Simulation summary

the reaction Ru(cod)(CO)3* → Ru(CO)3* + cod* on Ru(0001) precovered with 7.5 CO per nm², 1.59 nm² cell, cod: 1,5-cyclooctadiene / rev-vdW-DF2 (remark: this method missed its lab check on clean surfaces' barriers; a ligand is bound by another atom than usual; only an estimate, as no saddle converged) / forward activation barrier from the adsorbed reactant 2.55 eV
bare tetragonal SrTiO3(001), SrO-ended, ordered monolayer of the phosphonic acid C8H19O3P (R-PO(OH)2 → RPO3H* + H*, R = octyl, H* on a surface anion), 4.95 molecules per nm², 3 per cell / r2SCAN+rVV10 on rev-vdW-DF2 geometries (remark: this kind of calculation missed its lab check; such changes were mostly too negative) / coating-induced work function change Δφ from the vacuum level shift under flat-band conditions 1.92 eV
dissociation of adsorbed Ta(CH3OH)(CH3O)3N to adsorbed Ta(CH3O)3N and CH3OH on N-terminated ε-TaN(10-11) / rev-vdW-DF2 (remark: this method puts whole depositions too far uphill) / reaction energy with each species adsorbed separately -0.72 eV
hydrogen-doped c-SrTiO3 (Pm-3m) (H on 4.17% of O sites, 2.1×10²¹ H atoms per cm³), periodic array of neutral dopants, at the undoped r2SCAN lattice, no spin-orbit coupling / TASK on r2SCAN geometries (remark: the same calculation in HSE06 missed its lab check) / theoretical band-gap change ΔEg for jellium electron doping of the pure host to the same carrier concentration 0.203 eV / electron effective mass from the plasma frequency (undoped host in jellium, same n) 0.807 m_0 / bare plasma energy of the jellium-doped host at the same electron density 1.89 eV